Mg2BrI3 (Pm, monoclinic), +3% uniaxial strain along [010]; rVV10 (remark: without LO-TO splitting); top zone-centre optical mode 254 cm⁻¹
AlRuW2 (I4/mmm, tetragonal); PBEsol (remark: without LO-TO splitting); top zone-centre optical mode 328 cm⁻¹
Zr6Ta3Ir2Rh (Cmmm), +2.25% biaxial strain in the (100) plane; PET-OMAD-S (machine-learned potential) (remark: without LO-TO splitting); top zone-centre optical mode 199 cm⁻¹
Zn4CdS2Te3 (R3m, rhombohedral), -0.8% biaxial strain in the (10-10) plane; HSE06 (remark: without LO-TO splitting); top zone-centre optical mode 326 cm⁻¹
Zn4ZrY (F-43m, cubic); PBEsol (remark: without LO-TO splitting); top zone-centre optical mode 242 cm⁻¹
In7As2Sb5 (R3m, rhombohedral); PET-MAD-S 1.6 (machine-learned potential) (remark: without LO-TO splitting); top zone-centre optical mode 212 cm⁻¹
Al2BN2P (Imm2, orthorhombic); PBEsol (remark: without LO-TO splitting); top zone-centre optical mode 798 cm⁻¹
B1 YN, +1% biaxial strain in the (001) plane; HSE06 (remark: without LO-TO splitting); top zone-centre optical mode 234 cm⁻¹
CuSr6N (C2/m, monoclinic), on the lattice of Sr6AuN; PBEsol (remark: without LO-TO splitting); top zone-centre optical mode 242 cm⁻¹
ScTe (P63/mmc, hexagonal), +1.6% biaxial strain in the (0001) plane, other dimensions held; PET-OMat-S (machine-learned potential) (remark: without LO-TO splitting); top zone-centre optical mode 199 cm⁻¹
ZnAg2I4 (I-4, tetragonal); HISS+SOC (remark: without LO-TO splitting); top zone-centre optical mode 177 cm⁻¹
corundum-type V2O3 (R-3c), -2.4% biaxial strain in the (10-10) plane; PET-OMat-S (machine-learned potential) (remark: without LO-TO splitting); top zone-centre optical mode 675 cm⁻¹
BiK2LiBr6 (R3, rhombohedral); r2SCAN (remark: without LO-TO splitting); top zone-centre optical mode 189 cm⁻¹
MoBr6 (R-3, rhombohedral), at 8 GPa; rVV10 (remark: without LO-TO splitting); top zone-centre optical mode 246 cm⁻¹
PtTiS2Se2 (C2/m, monoclinic), on the lattice of SnPtS2Se2; rVV10 (remark: without LO-TO splitting); top zone-centre optical mode 276 cm⁻¹
AlNi2Mg (P4/mmm, tetragonal); LDA (remark: without LO-TO splitting); top zone-centre optical mode 370 cm⁻¹
InSbSe3 (Cmc21), -1.5% uniaxial strain along [100]; rVV10 (remark: without LO-TO splitting); top zone-centre optical mode 207 cm⁻¹
Ni2B (I4/mcm); HISS (remark: without LO-TO splitting); top zone-centre optical mode 465 cm⁻¹
Ba2ScO3F (P4/nmm), -0.8% uniaxial strain along [001]; PET-OMat-S (machine-learned potential) (remark: without LO-TO splitting); top zone-centre optical mode 582 cm⁻¹
NaBO2 (Cmc21, orthorhombic), +3% uniaxial strain along [010], other dimensions held; PET-OMat-S+D3(BJ) (machine-learned potential) (remark: doubtful: it relaxed to a cell whose proportions differ from the given one's by over 8%; without LO-TO splitting); top zone-centre optical mode 1413 cm⁻¹
Hf2CSn MAX phase; r2SCAN (remark: without LO-TO splitting); top zone-centre optical mode 582 cm⁻¹
Co4Pt3Ni (C222, orthorhombic); PBEsol (remark: without LO-TO splitting); top zone-centre optical mode 251 cm⁻¹
Ga3BP4 (P-4m2, tetragonal), +2.25% biaxial strain in the (001) plane, other dimensions held; MACE-MPA-0+D3(BJ) (machine-learned potential) (remark: without LO-TO splitting); top zone-centre optical mode 500 cm⁻¹
HgInBr (F-43m); vdW-DF2 (remark: without LO-TO splitting); top zone-centre optical mode 57 cm⁻¹
Hg5CdTe6 (P3m1, trigonal), +1.6% uniaxial strain along [0001]; r2SCAN (remark: without LO-TO splitting); top zone-centre optical mode 143 cm⁻¹
Ga2Sr3O6 (I4/mmm, tetragonal); LDA (remark: without LO-TO splitting); top zone-centre optical mode 657 cm⁻¹
CdZn2SSe2 (Cm); Stillinger-Weber (force field) (remark: without LO-TO splitting); top zone-centre optical mode 432 cm⁻¹
ZnSiAs2 (I-42d, tetragonal), on the lattice of ZnSiP2; PBEsol (remark: without LO-TO splitting); top zone-centre optical mode 458 cm⁻¹
C2H6Zn (P21/c, monoclinic), at 1 GPa; PET-OMat-S+D3(BJ) (machine-learned potential) (remark: without LO-TO splitting); top zone-centre optical mode 3073 cm⁻¹
N2SeS2O2 (C2/c), at 0.5 GPa; HSE06+D3(BJ) (remark: without LO-TO splitting); top zone-centre optical mode 1273 cm⁻¹
hexagonal BaBr2 (P-62m), +3% uniaxial strain along [1-100]; PBEsol (remark: without LO-TO splitting); top zone-centre optical mode 137 cm⁻¹
SnTiSr2O6 (I4/m, tetragonal); PBEsol (remark: without LO-TO splitting); top zone-centre optical mode 785 cm⁻¹